compound  system  theory  remark  shortest distance from the molecule's H to the surface's Si [Å]  net Bader charge of the adsorbed molecule [e]
amorphous SiO2 with 4.1 OH groups per square nanometer and the Mo(CO)5 adsorbate left when Mo(CO)6 reacts and CO leaves  H2 adsorbed, 1.45 nm² cell  r2SCAN+rVV10  one patch of a glass that a learned potential made; the slab has a lower form  3.43  0.00